| crystal | case | method | remark | result |
|---|---|---|---|---|
| Ge–O bond-breaking reaction in the etching of SiGe oxide by aqueous HF with H₃O⁺, modeled by the Ge(OH)₃-OSiH₃ cluster | 3 further explicit waters, etchant at 1 mol/L, its parts already together, associative path | ωB97M-V/SMD//B3LYP-D4 | this method missed its lab check | Δ‡G at 25 °C (greatest increase from the reactants or any preceding local minimum) 38.5 kJ/mol; log10 of the reaction rate per bond in 1/s from the Eyring equation at 25 °C with the preassociated etchant complex at 1 M 6.0 |
| aqueous-phase scission of the silicon–germanium bond in Si(GeH₃)₃-GeH₃ (a molecular model for SiGe) by the OH⁻ ion | 3 further explicit waters, etchant at 1 mol/L, an alternative to the lowest path found, direct path with no adduct | r2SCAN-D4/SMD//B3LYP-D4 | this method missed its lab check; ωB97M-V's barriers for Ge and SiGe are far above those from measured etch rates | Δ‡G at 25 °C (greatest increase from the reactants or any preceding local minimum) 67.8 kJ/mol |
| Si-Si cleavage reaction between F⁻(aq) and the SiH(SiH₃)(OH)-SiH₃ cluster model of silicon | 3 further explicit waters, etchant at 1 mol/L, associative path | r2SCAN-D4/SMD//B3LYP-D4 | this method missed its lab check; rough, as its top isn't a saddle | Δ‡G at 25 °C (greatest increase from the reactants or any preceding local minimum) 56.3 kJ/mol; log10 of the pseudo-first-order Eyring rate constant per bond in s⁻¹ at 25 °C and 1 mol/L etchant 2.9 |
| SiH(OH)₂–GeH₃ + H2O (aqueous Si–Ge cleavage, SiGe cluster model) | 3 further explicit waters, in pure water, a second alternative to the lowest path found, associative path | LC-ωPBE-D3(BJ)/SMD//B3LYP-D4 | this method missed its lab check; ωB97M-V's barriers for Ge and SiGe are far above those from measured etch rates | Δ‡G at 25 °C (greatest increase from the reactants or any preceding local minimum) 101.0 kJ/mol |
| aqueous cleavage of the Si-N bond of Si(NHSiH3)2F-NHSiH3 (a cluster model of silicon nitride) by water (helped by NH4⁺) | 3 further explicit waters, etchant at 1 mol/L, an alternative to the lowest path found, associative path | ωB97M-V/C-PCM//B3LYP-D4 | this method missed its lab check; ωB97M-V's Si-N barriers are far below those from measured etch rates | Δ‡G at 25 °C (greatest increase from the reactants or any preceding local minimum) 82.9 kJ/mol |
| aqueous cleavage of the Ga-O bond of [Ga(OH)3-OSi(OH)3]⁻ (a cluster model of a silicate of Ga) by water | 3 further explicit waters, in pure water, hydrolysis | LC-ωPBE-D3(BJ)/SMD//B3LYP-D4 | this method missed its lab check; the metal has fewer neighbors than in many solids, so may react far more easily than its film; the metal may hold too few waters; ωB97M-V's barriers on metals are below measured ones; forms with a further bridge, which can be much lower, were left out | Δ‡G at 25 °C (greatest increase from the reactants or any preceding local minimum) 73.3 kJ/mol; lg(k/s⁻¹) per bond from Eyring theory in pure H2O at 25 °C 0.0 |
| aqueous cleavage of the As-O bond of As(OH)2-OAs(OH)2 (a cluster model of the native oxide of a III-V compound of As) by OH⁻ | 3 further explicit waters, etchant at 1 mol/L, a second alternative to the lowest path found, dissociative path | ωB97M-V/C-PCM//B3LYP-D4 | this method missed its lab check; rough, as a constrained structure stands in for a saddle | Δ‡G at 25 °C (greatest increase from the reactants or any preceding local minimum) 72.5 kJ/mol |
| breaking of the silicon-silicon bond in SiH₂(SiH₃)-SiH₃ (a molecular model of silicon) by NH₃ under aqueous conditions | 3 further explicit waters, etchant at 1 mol/L, direct path with no adduct | LC-ωPBE-D3(BJ)/SMD//B3LYP-D4 | this method missed its lab check | Δ‡G at 25 °C (greatest increase from the reactants or any preceding local minimum) 157.4 kJ/mol; log10 of the pseudo-first-order Eyring rate constant per bond in s⁻¹ at 25 °C and 1 mol/L etchant -14.8 |